According to r²SCAN, ZnCu<sub>2</sub>SiTe<sub>3</sub>S [Cm] (300 K) has a lattice thermal conductivity of 6.0 W/(m K), an isotopically pure lattice thermal conductivity of 6.1 W/(m K), a lattice thermal conductivity in 100 nm grains of 2.8 W/(m K), a lattice thermal diffusivity of 3.8 mm²/s, an isochoric heat capacity of 1.60 MJ/(m³ K) and a heat capacity weighted anharmonic linewidth percent of frequency of 1.7.
At the HSE06 + spin-orbit coupling level, electrons in Na3AlF6 [Immm] shows a highest power factor over relaxation time (300 K) of 3.2 ×10¹⁰ W/(m K² s), a highest power factor over relaxation time (600 K) of 9.0 ×10¹⁰ W/(m K² s) and a highest power factor over relaxation time (900 K) of 16 ×10¹⁰ W/(m K² s).
At the HSE level, CaSrSb [I4/mmm] shows an electronic permittivity of 10.9, a refractive index of 3.30, a birefringence of 0.104, a reflectance below the gap of 0.286 and an electronic polarisability of 18.7 Å³ per formula unit.
According to r²SCAN, ZnSeO<sub>3</sub> [Pbca] has a mean phonon frequency (Zn) of 171 cm-1, a mean phonon frequency (Se) of 260 cm-1 and a mean phonon frequency (O) of 440 cm-1.
According to r²SCAN+rVV10, InBr<sub>3</sub> [C2/m] (600 K) has a lattice thermal conductivity within one 100 nm grain (a) of 0.89 W/(m K), a lattice thermal conductivity within one 100 nm grain (b) of 0.86 W/(m K) and a lattice thermal conductivity within one 100 nm grain (c) of 0.34 W/(m K).
According to r²SCAN, Li<sub>5</sub>SbO<sub>5</sub> [C2/m] (remark: without LO-TO splitting) has a top optical phonon of 699 cm-1.
According to r²SCAN, CrB-type VB [Cmcm] has a thermal pressure at 300 K (a) of 4.4 MPa/K, a thermal pressure at 300 K (b) of 4.4 MPa/K and a thermal pressure at 300 K (c) of 4.1 MPa/K.
According to r²SCAN and r²SCAN+rVV10, ZrIn<sub>2</sub>Br<sub>6</sub> [P4/mnc] (remark: has imaginary modes) has an electronic permittivity of 4.87, a refractive index of 2.21, a birefringence of 0.026, a reflectance below the gap of 0.142, an electronic polarisability of 38.0 Å³ per formula unit and a highest polar longitudinal frequency of 255 cm-1.